First-principles data

formula & functional & remark & result \\
\hline
TiIr3 on 6H-SiC(000-1) & r²SCAN with HSE06 band edges & this method failed its lab check & n-type Schottky barrier 1.43 eV; p-type Schottky barrier 1.48 eV \\
orthorhombic SiSe$_{2}$ (100) covered by rhombohedral Sb (0001) & r²SCAN+rVV10 with HSE06 band edges & this method failed a lab check: a barrier's change between two metals on one substrate & n-type Schottky barrier 0.60 eV; p-type Schottky barrier 2.06 eV \\
La$_{2}$SiO$_{5}$ (100) with an Ag (111) overlayer & r²SCAN+rVV10 with HSE06 band edges & - & n-type Schottky barrier 3.04 eV \\
SrF$_{2}$ (110) with an Au (111) overlayer & r²SCAN+rVV10 with HSE06 band edges & - & n-type Schottky barrier 5.08 eV \\
GaN/B$_{0.8}$Hf$_{0.2}$O$_{1.6}$ interface & r²SCAN with hybrid band edges & a learned potential made the glass; this method failed a lab check: barrier for electrons & barrier height for electrons going from GaN to B$_{0.8}$Hf$_{0.2}$O$_{1.6}$ 4.123 eV \\
ZnTe (110) contacted by Cd & r²SCAN with HSE06 band edges & this method failed a lab check: a barrier's change between two contacts on one III–V crystal; this method failed a lab check: a barrier's change between two nitrides or other such compounds on Si or Ge & n-type Schottky barrier 1.27 eV; p-type Schottky barrier 0.69 eV \\
α-Ga$_{2}$O$_{3}$ (0001) contacted by ScSb & r²SCAN with HSE06 band edges & this method failed its lab check & n-type Schottky barrier 0.04 eV; p-type Schottky barrier 4.58 eV \\
GaAs (001) contacted by Rh$_{2}$Sn & r²SCAN with HSE06 band edges & this method failed its lab check & n-type Schottky barrier 0.74 eV; p-type Schottky barrier 0.49 eV \\
monolayer arsenene on Ta2Se & r²SCAN+rVV10 with HSE06 band edges & this method failed a lab check: a barrier's change between two contacts, against spectra & n-type Schottky barrier 0.462 eV; p-type Schottky barrier 1.643 eV \\
Mg(0001) on C(110) (diamond structure) & r²SCAN+rVV10 with HSE06 band edges & - & n-type Schottky barrier 4.09 eV \\
Fddd TiSi2(111) on P42/mnm ZnSb2O6(100) & r²SCAN+rVV10 with HSE06 band edges & this method failed a lab check: a barrier's change between two metals on one substrate & n-type Schottky barrier -0.52 eV; p-type Schottky barrier 3.34 eV \\
InAlAs$_{2}$ (001) contacted by Co & r²SCAN with HSE06 band edges & this method failed a lab check: a barrier's change between two contacts on one III–V crystal; this method failed a lab check: a barrier's change between two nitrides or other such compounds on Si or Ge & n-type Schottky barrier 0.57 eV; p-type Schottky barrier 0.79 eV \\
InP (001) contacted by VPt$_{2}$ & r²SCAN with HSE06 band edges & this method failed its lab check & n-type Schottky barrier 0.44 eV; p-type Schottky barrier 0.90 eV \\
6H-SiC (0001) contacted by YAs & r²SCAN with HSE06 band edges & this method failed its lab check & n-type Schottky barrier 1.43 eV; p-type Schottky barrier 1.48 eV \\
InTaO$_{4}$ (010) with a V (110) overlayer & r²SCAN+rVV10 with HSE06 band edges & - & n-type Schottky barrier 1.29 eV \\
monolayer SnO on Ru(10-11) & r²SCAN+rVV10 with HSE06 band edges & this method failed a lab check: a barrier's change between two contacts, against spectra & n-type Schottky barrier 1.766 eV; p-type Schottky barrier 2.223 eV \\
W (111)/monolayer α-In$_{2}$Se$_{3}$ (octahedral In down) & r²SCAN+rVV10 with HSE06 band edges & the sheet didn't stay whole; this method failed a lab check: a barrier's change between two contacts, against spectra & n-type Schottky barrier -0.233 eV; p-type Schottky barrier 1.771 eV \\
InGaAs$_{2}$ (001) contacted by TiAl$_{2}$ & r²SCAN with HSE06 band edges & this method failed its lab check & n-type Schottky barrier -0.24 eV; p-type Schottky barrier 0.76 eV \\
O-terminated diamond (001) contacted by ScRe$_{2}$ & r²SCAN with HSE06 band edges & this method failed its lab check & n-type Schottky barrier 3.44 eV; p-type Schottky barrier 1.85 eV \\
monoclinic VS$_{4}$ (11-1) covered by hexagonal TiB$_{2}$ (10-11) & r²SCAN+rVV10 with HSE06 band edges & this method failed a lab check: a barrier's change between two metals on one substrate & n-type Schottky barrier 1.04 eV; p-type Schottky barrier 0.51 eV \\
ZnO (10-10) contacted by CuZn & r²SCAN with HSE06 band edges & this method failed its lab check & n-type Schottky barrier 0.03 eV; p-type Schottky barrier 2.47 eV \\
Gd3Si5 on GaAs(001) & r²SCAN with HSE06 band edges & this method failed a lab check: a barrier's change between two contacts on one III–V crystal; this method failed a lab check: a barrier's change between two nitrides or other such compounds on Si or Ge; 4f levels left out & n-type Schottky barrier 0.17 eV; p-type Schottky barrier 1.06 eV \\
tetragonal LaOF (001) covered by hexagonal MoP (10-11) & r²SCAN+rVV10 with HSE06 band edges & this method failed a lab check: a barrier's change between two metals on one substrate & n-type Schottky barrier 3.03 eV; p-type Schottky barrier 3.37 eV \\
AlN (000-1) contacted by MgAg & r²SCAN with HSE06 band edges & this method failed its lab check & n-type Schottky barrier 2.09 eV; p-type Schottky barrier 3.52 eV \\
cubic BaF$_{2}$ (110) covered by cubic Fe (110) & r²SCAN+rVV10 with HSE06 band edges & this method failed a lab check: a barrier's change between two metals on one substrate & n-type Schottky barrier 2.50 eV; p-type Schottky barrier 6.33 eV \\
P63/mmc V2AlC(0001) on Ia-3 Dy2O3(110) & r²SCAN+rVV10 with HSE06 band edges & this method failed a lab check: a barrier's change between two metals on one substrate; 4f levels left out & n-type Schottky barrier 1.12 eV; p-type Schottky barrier 4.37 eV \\
F-terminated diamond (001) contacted by TaB$_{2}$ & r²SCAN with HSE06 band edges & this method failed its lab check & n-type Schottky barrier 2.13 eV; p-type Schottky barrier 3.17 eV \\
Fm-3m PtSn2(110) on I-42m Cu2CdGeTe4(001) & r²SCAN+rVV10 with HSE06 band edges & this method failed a lab check: a barrier's change between two metals on one substrate & n-type Schottky barrier 0.22 eV; p-type Schottky barrier 0.31 eV \\
NiSi2 on GaSb(001) & r²SCAN with HSE06 band edges & this method failed a lab check: a barrier's change between two contacts on one III–V crystal; this method failed a lab check: a barrier's change between two nitrides or other such compounds on Si or Ge & n-type Schottky barrier 0.40 eV; p-type Schottky barrier 0.14 eV \\
cubic MgSc$_{2}$S$_{4}$ (110) covered by orthorhombic Ru$_{2}$Si (010) & r²SCAN+rVV10 with HSE06 band edges & this method failed a lab check: a barrier's change between two metals on one substrate & n-type Schottky barrier 0.71 eV; p-type Schottky barrier 1.90 eV \\
cubic CdTe (110) covered by orthorhombic BaPd (010) & r²SCAN+rVV10 with HSE06 band edges & this method failed a lab check: a barrier's change between two metals on one substrate & n-type Schottky barrier 0.23 eV; p-type Schottky barrier 1.06 eV \\
AlGaN$_{2}$ (0001) contacted by WIr & r²SCAN with HSE06 band edges & this method failed its lab check & n-type Schottky barrier 1.52 eV; p-type Schottky barrier 2.66 eV \\